Simulation summary

## PtAg3Sn4 (space group P2/m)
rVV10 results
near-Fermi-level density of states (DOS, window half-width ≈ 0.2 eV): 0.369 states/eV per atom

## orthorhombic ScNbSi (space group Fmmm), [001]–[010] shear strain: +1.5%
PBEsol results
near-Fermi-level density of states (DOS, window half-width ≈ 0.2 eV): 0.601 states/eV per atom
strain energy per atom: 0.865 meV/atom
stress in shear: 1.075 GPa

## face-centered cubic yttrium
RPBE results
near-Fermi-level density of states (DOS, window half-width ≈ 0.2 eV): 1.456 states/eV per atom
mean Fermi velocity ⟨vF⟩: 3.746 10⁵ m/s

## monoclinic In₅Sn (space group C2/m)
PBE results
near-Fermi-level density of states (DOS, window half-width ≈ 0.2 eV): 0.495 states/eV per atom

## trigonal VPt₂S₃Se₃ (space group P3m1)
r2SCAN results
near-Fermi-level density of states (DOS, window half-width ≈ 0.2 eV): 0.268 states/eV per atom
degree of spin polarisation around EF: 71.12 %
maximum local spin moment: 1.454 μ_B

## A15 Mo3Al (space group Pm-3n), -2.4% biaxial strain in the (001) plane
PBE results
near-Fermi-level density of states (DOS, window half-width ≈ 0.2 eV): 0.403 states/eV per atom

## PtTe2 (space group P-3m1)
PBE+D3(BJ) results
near-Fermi-level density of states (DOS, window half-width ≈ 0.2 eV): 0.438 states/eV per atom
Hill-averaged shear modulus GH: 42.58 GPa
E_VRH: 106.8 GPa
elastic constant C11: 165.8 GPa
elastic constant C12: 53.43 GPa
elastic constant C13: 45.86 GPa

## orthorhombic EuZnSi (space group Immm), +1.6% (100) biaxial strain
PBEsol results
near-Fermi-level density of states (DOS, window half-width ≈ 0.2 eV): 1.754 states/eV per atom
degree of spin polarisation around EF: 91.12 %
maximum local spin moment: 6.508 μ_B